Computed values

r2SCAN+rVV10 gives MgCd3Cl8 in R-3m a volume of 24.1 Å³ per atom.

DFT (r2SCAN) predicts that RbErP2O7 in P21/c has a volume of 15.9 Å³ per atom.

r2SCAN+rVV10 gives Cs2NbCl5F in I4mm a volume of 29.3 Å³ per atom.

DFT (r2SCAN) gives CrRuZn in I4mm a volume of 13.4 Å³ per atom.

r2SCAN+rVV10 predicts that Cs2CdSnTe4 (cesium cadmium tin telluride) in I-42m has a volume of 38.8 Å³ per atom.

r2SCAN+rVV10 predicts that MnCPH6Cl3 in P1 has a volume of 14.3 Å³ per atom.

DFT (r2SCAN) gives Ca3Ag9Ga2 in Immm a volume of 21.0 Å³ per atom.

r2SCAN+rVV10 gives HgCdIn2I4 in C2/m a volume of 34.6 Å³ per atom.

r2SCAN+U predicts that CsNpVBr6 (cesium neptunium vanadium bromide) in P312 has a volume of 40.9 Å³ per atom.

r2SCAN+rVV10 gives Na2LiLaCl6 (sodium lithium lanthanum chloride) in R3 a volume of 25.3 Å³ per atom.

DFT (r2SCAN) predicts that Ba2PtAu intermetallic in Amm2 has a volume of 31.5 Å³ per atom.

DFT (r2SCAN) gives ZrFeGa5 intermetallic in P4/mmm a volume of 16.1 Å³ per atom.

DFT (r2SCAN) gives Ti2Pt3Cu2 intermetallic in C2/m a volume of 14.4 Å³ per atom.

DFT (r2SCAN) gives Sc3ZrZn8 in P3m1 a volume of 16.6 Å³ per atom.

r2SCAN+U+rVV10 gives K2VBr4 (potassium vanadium bromide) in Cmmm a volume of 35.7 Å³ per atom.

DFT (r2SCAN) gives NiPdSi2 (nickel palladium silicide) in Pmc21 a volume of 13.3 Å³ per atom.

r2SCAN+U predicts that Mg3Mn5O4(BO3)4 in P1 has a volume of 9.9 Å³ per atom.

r2SCAN+rVV10 gives Na2YScTe4 (sodium yttrium scandium telluride) in P2/m a volume of 29.8 Å³ per atom.

r2SCAN+rVV10 predicts that Fr2AgBiI6 in Fm-3m has a volume of 43.6 Å³ per atom.

DFT (r2SCAN) gives BaRu2Ge2B in P4/mmm a volume of 18.5 Å³ per atom.

DFT (r2SCAN) predicts that Zr2PdGa3 intermetallic in Cm has a volume of 17.5 Å³ per atom.

DFT (r2SCAN) gives Y5Ni intermetallic in C2/m a volume of 28.8 Å³ per atom.

DFT (r2SCAN) gives Ni3ZnSi2 (nickel zinc silicide) in P6/mmm a volume of 12.9 Å³ per atom.

DFT (r2SCAN) gives ScCrP (scandium chromium phosphide) in P-62m a volume of 15.1 Å³ per atom.